Calculated properties

Compound	Symmetry	Theory	Result
Sr2Cd2P3	C2/m	HSE06	average distance from Sr to its 11 nearest neighbors 3.332 Å
Sr3CaCd4P6	Cm	HSE06	average distance from Sr to its 11 nearest neighbors 3.315 Å; average distance from Ca to its 11 nearest neighbors 3.276 Å